Within r2SCAN+rVV10, AgPd2AuF8 (P-1) is found to have a bulk/shear modulus ratio of 3.26, a speed of sound (longitudinal) of 3.48 km s⁻¹, a transverse acoustic velocity of 1.63 km s⁻¹, an average sound velocity of 1.83 km s⁻¹, a Θ_D of 227 K and a κ_min of 0.65 W m⁻¹ K⁻¹. Within r²SCAN, BaLaZn10 (Pmmm) (remark: metallic, and in good metals electrons carry most of the heat) is found to have a bulk/shear modulus ratio of 2.07, a speed of sound (longitudinal) of 4.00 km s⁻¹, a transverse acoustic velocity of 2.17 km s⁻¹, an average sound velocity of 2.42 km s⁻¹, a Θ_D of 271 K and a κ_min of 0.66 W m⁻¹ K⁻¹. Within r²SCAN, Cu2MgSnSe4 (I-42m) is found to have a bulk/shear modulus ratio of 2.68, a speed of sound (longitudinal) of 4.19 km s⁻¹, a transverse acoustic velocity of 2.09 km s⁻¹, an average sound velocity of 2.35 km s⁻¹, a Θ_D of 242 K and a κ_min of 0.56 W m⁻¹ K⁻¹. Within r²SCAN, LaNi2Al9 (I41/amd) (remark: metallic, and in good metals electrons carry most of the heat) is found to have a bulk/shear modulus ratio of 2.02, a speed of sound (longitudinal) of 6.32 km s⁻¹, a transverse acoustic velocity of 3.45 km s⁻¹, an average sound velocity of 3.85 km s⁻¹, a Θ_D of 453 K and a κ_min of 1.2 W m⁻¹ K⁻¹.